First-principles data

gas-phase dissociation GaMe2(OtBu) → GaMe(OtBu) + CH3 | B2GP-PLYP-D3(BJ)//ωB97X-D3(BJ) (remark: not checked against measurements) | bond dissociation energy at 0 K: 3.10 eV